GFN1-xTB (tight binding) run on GeC5Si2 (space group Cm), -1% uniaxial strain along [100] finished: calculated minimum direct energy gap = 2.545 eV
PBE run on YTaO4 (yttrium tantalate) (space group P2_1) finished: a-axis length = 5.199 Å, lattice parameter b = 5.222 Å, cell length c = 5.427 Å, ρ = 7.597 g/cm^3, average distance from each atom to its closest neighbor = 2.046 Å, β (conventional cell) = 97.85 deg [experiment: YTaO4 (phase not stated): density 7.5 g/cm³ (Nb-activated phosphor)]
HSE06 run on cinnabar (HgS) (space group P3221), -3% biaxial strain in the (0001) plane finished: calculated bandgap energy = 1.8 eV [experiment: unstrained HgS (cinnabar (alpha), P3121): band gap 2.1 eV (direct)]
PET-OMAD-S (machine-learned potential) run on Co2Al5 (space group P6_3/mmc), +3% biaxial strain in the (0001) plane finished: energy relative to the unstrained structure = 18.44 meV per atom, ⟨σ∥⟩ (tension positive) = 6.883 GPa
PBEsol+U run on Y2PbTiO6 (space group R32) finished: electron effective mass m* = 2.38 mₑ
PBE run on ordered SnS0.5Se0.5, 2D sheet, +2.4% uniaxial strain along a shortest lattice vector finished: average distance from each atom to its closest neighbor = 2.642 Å, height difference Δz between the highest and lowest atoms = 2.736 Å, shortest S–X distance (X in the first shell) = 2.583 Å, maximum distance from S to its first-shell neighbors = 2.583 Å, in-plane lateral strain = -1.208 %
PBEsol run on ScIrSi3 (space group I4mm), on the lattice of LaIrSi3 finished: DOS within ~0.2 eV of EF = 0.323 states/eV per atom
r2SCAN run on Na3PO4 (trisodium phosphate) (space group I-42m), on the lattice of Na3VO4 finished: electron effective mass m* = 0.51 mₑ